formula	space group	functional	bulk modulus [GPa]	experiment
monoclinic Cu4GeNi	P2_1/m, no. 11	DFT (r2SCAN)	167	-
GaHfSe3	C2/m	r²SCAN+rVV10	28	-
CoHPO3·H2O	Pnma	r²SCAN+U+rVV10	35	-
monoclinic Be2CdMg2Te5	C2, no. 5	r²SCAN+rVV10	47	-
chalcopyrite AgGaSe2	I-42d, no. 122	r²SCAN+rVV10	60	bulk modulus 65 GPa (chalcopyrite)
triclinic HgMn3O7	P-1, no. 2	r²SCAN+U	96	-
hexagonal AuCuGa	P-62m, no. 189	DFT (r2SCAN)	134	-
rhombohedral CaO3Zr	R-3, no. 148	DFT (r2SCAN)	138	CaO3Zr (GdFeO3-type perovskite, Pnma): bulk modulus 154 GPa (isothermal, from high-pressure compression)